DFT results

| Compound | Case | Method | Remark | Result |
|---|---|---|---|---|
| non-crystalline InGaZnO4 carrying 6.9 OH per nm² of surface | surface In atom (bonded to 4 O; 4.3 Å below the adsorbate-free surface's top heavy atom) beside the adsorbed product of the step O-H* + O-GaMe2* → (O)2GaMe* + CH4 (earlier: GaMe3 binds at O-H and loses Me as CH4), surface coverage 0.86 nm⁻² | PBEsol ΔSCF on r2SCAN+rVV10 geometries | its lab check passed, but had no case like this; one small patch, and a learned potential made the glass; the surface is metastable, as it has a lower form; the product may have lower forms | In 3d5/2 CLS relative to the substrate component 0.30 eV |
| hydroxylated bixbyite In2O3(111) surface with 3.4 bridging OH groups per nm² | surface In atom (bonded to 5 O, and to O of the adsorbate; 1.7 Å below the adsorbate-free surface's top heavy atom; one of 2 alike) beside the adsorbed product of the step O-H* + MoO2Cl2 → O-MoO2Cl* + HCl, surface coverage 0.56 nm⁻² | r2SCAN ΔSCF on r2SCAN+rVV10 geometries | its lab check passed, but had no case like this; the product may have lower forms | In 3d5/2 CLS relative to the substrate component 0.33 eV; initial-state term of ΔEB(In 3d5/2) relative to the substrate line 0.28 eV; In 3d5/2 XPS shift due to final-state effects, measured from the substrate's own peak 0.05 eV |
| pristine InP(110) | surface In atom (bonded to 3 P, and to F of the adsorbate; 0.3 Å below the adsorbate-free surface's top heavy atom) beside reacted XeF2 (split into Xe (with no bond to the surface), F (on P) and F (on In)), surface coverage 0.68 nm⁻² | PBEsol ΔSCF on r2SCAN+rVV10 geometries | its lab check passed, but had no case like this; other products may be lower | In 3d5/2 CLS relative to the substrate component -0.18 eV |
| non-crystalline SiO2 carrying 4.1 OH per nm² of surface | In atom (in CH3In; bonded to C, and to 2 O of the surface) of the adsorbed product of the step O-H* + O-InMe2* → (O)2InMe* + CH4 (earlier: InMe3 binds at O-H and loses Me as CH4), surface coverage 0.69 nm⁻² | r2SCAN ΔSCF on r2SCAN+rVV10 geometries | not checked against measurements; one small patch, and a learned potential made the glass; the surface is metastable, as it has a lower form; the product may have lower forms | In 3d5/2 chemical shift with respect to In bonded to 3 C in trimethylindium (TMI) vapor 1.28 eV; initial-state part of the In 3d5/2 shift (relative to In bonded to 3 C in gaseous InMe3) 1.70 eV; final-state (screening) part of the In 3d5/2 shift (relative to In bonded to 3 C in gaseous InMe3) -0.42 eV |